First-principles data

Sr4Sb6O19 (space group I23, No. 197) was studied in r2SCAN meta-GGA, where its max. thickness-shear k² equals 2.7 %, its highest e31,f under substrate clamping equals 0.44 C/m² and its largest energy harvesting figure of merit e31,f²/ε equals 2.0 GPa.
HgZnS2 (space group Pmc21) was studied in r2SCAN meta-GGA, where its max. thickness-shear k² equals 3.7 %, its highest e31,f under substrate clamping equals 0.56 C/m² and its largest energy harvesting figure of merit e31,f²/ε equals 2.5 GPa.
Ba2Ca2BiSbSe (space group I4mm, No. 107) was studied in r2SCAN+rVV10 and r2SCAN, where its max. thickness-shear k² equals 0.0 %, its highest e31,f under substrate clamping equals 0.03 C/m² and its largest energy harvesting figure of merit e31,f²/ε equals 0.01 GPa.
Within r2SCAN meta-GGA, CuGaSeS (space group Cc, No. 9) is found to have a max. thickness-shear k² of 0.1 %, a highest e31,f under substrate clamping of 0.07 C/m² and a largest energy harvesting figure of merit e31,f²/ε of 0.1 GPa.